First-principles data

crystal & case & theory & remark & final-state (screening) part of the O 1s shift (relative to the substrate's own line) [eV] \\
\hline
hydroxylated wurtzite ZnO(0001) (5.6 bridging OH/nm²) & surface O atom (bonded to H and Zn, and to Al of the adsorbate; 0.7 Å above the adsorbate-free surface's top heavy atom) beside reacted AlMe3 (split into C2H6Al (on O) and CH3 (on Zn)), coverage 0.92 per nm² & r²SCAN ΔSCF on r²SCAN+rVV10 geometries & its lab check passed, but had no case like this; the slab has an unscreened polarization field; other products may be lower & 1.54 \\